Computed values

rhombohedral TaW2N3 in R32
functional: MACE-MPA-0 (machine-learned potential)
formation energy from the elements: -0.53 eV/atom

Ti3MoCo2 in Fmm2
functional: LDA
remark: doubtful: it includes the strain energy of another functional's geometry
formation energy from the elements: -0.22 eV/atom